SnInCu (P4<sub>2</sub>/mmc) was studied in GGA-PBEsol, where its mean density of states in a window of roughly ±0.2 eV centred on E<sub>F</sub> equals 0.346 states/eV per atom, its intraband plasma frequency ω<sub>p</sub> (isotropic average) equals 7.641 eV, its bare in-plane plasma frequency ω<sub>p</sub>,ab equals 7.758 eV, its Drude plasma energy ħω_p along the c axis equals 7.403 eV, its orientation-averaged ρλ product equals 9.983 10⁻¹⁶ Ω m² and its bulk resistivity × MFP, basal plane equals 9.693 10⁻¹⁶ Ω m². Within PBEsol+SOC, Al<sub>2</sub>Fe<sub>7</sub> (P-3m1) is found to have a net magnetic moment μ of 1.7 μB/atom. Rb4SeSO6 (P3m1) was studied in GGA-PBEsol, where its mean clamped-ion dielectric constant equals 2.646, its n<sub>avg</sub> (long-wavelength limit, mean over directions) equals 1.627 and its birefringence (n<sub>e</sub> − n<sub>o</sub>) equals -0.042. Within rVV10, H2HgF4 (C2/m) (at 3 GPa) is found to have a lowest optical phonon frequency at Γ (imaginary shown as negative) of 91.07 cm-1. Within DSH, Zn5S2SeTe2 (I-4m2) is found to have a computed energy band gap of 2.4 eV. full-Heusler AlCo<sub>2</sub>Cr (+1% biaxial strain in the (001) plane) was studied in GGA-PBEsol, where its lowest optical phonon frequency at Γ (imaginary shown as negative) equals 231.4 cm-1. Within SevenNet-l3i5 (machine-learned potential), GaY<sub>3</sub>O<sub>6</sub> (Cmc2<sub>1</sub>) (at 12 GPa) is found to have a lowest optical phonon frequency at Γ (imaginary shown as negative) of 91.06 cm-1. Zn<sub>6</sub>Au<sub>2</sub>CuNb<sub>3</sub> (Cmmm) (-3.6% uniaxial strain along [010]) was studied in DFT-LDA, where its mean density of states in a window of roughly ±0.4 eV centred on E<sub>F</sub> equals 0.421 states/eV per atom.